* Sr3Ge2B6O16 [P-1]: r2SCAN shifted to the HSE06 gap refractive index at 589 nm (at 11° from b) 1.68, refractive index at 589 nm (at 30° from c) 1.70, refractive index at 589 nm (at 19° from a) 1.70
* Ru₂Mg₃ [P4₁32]: DFT-r2SCAN electrons per atom (filled shells, Ru 4d) 7.7, band centre from the Fermi level (filled shells, Ru 4d) -2.77 eV
* Na5AuAs2 [R-3m]: DFT-r2SCAN theoretical band gap 0.70 eV
* C₈H₁₄Cl₂Cu₂N₄S₂ [P2₁/c]: r2SCAN+rVV10 shifted to the HSE06 gap refractive index at long wavelengths 1.90, electronic permittivity 3.61, refractive index at 589 nm 2.04, birefringence at long wavelengths 0.252, birefringence at 589 nm 0.392, onset of direct absorption at 1 per μm 2.59 eV
* Ta₁₀NiBa₄O₃₀ [C2]: r2SCAN+U electrons per atom (filled shells, Ba 5p) 5.9, band centre from the valence band top (filled shells, Ba 5p) -10.78 eV, electrons per atom (filled shells, Ni 3d) 8.2, band centre from the valence band top (filled shells, Ni 3d) -3.17 eV, electrons per atom (filled shells, Ta 5d) 2.3, band centre from the valence band top (filled shells, Ta 5d) -3.92 eV
* Pu₃CeNa₃S₈ [R3̄m]: r2SCAN+rVV10 other spins edge below the valence band top 1.48 eV, other spins edge above the conduction band bottom 0.27 eV
* IrLaCa₂O₆ [P2₁/c]: DFT-r2SCAN field gradient Vzz (Ca) -3.41 ×10²¹ V/m², field gradient's asymmetry (Ca) 0.72, quadrupole coupling size (Ca) 3.36 MHz, highest NQR line (Ca) 0.681 MHz, field gradient Vzz (La) -16.0 ×10²¹ V/m², field gradient's asymmetry (La) 0.53
* CdK₂BrCl₃ [Immm]: DFT-HSE06 theoretical least direct gap 4.80 eV, theoretical band gap with spin-orbit coupling 4.18 eV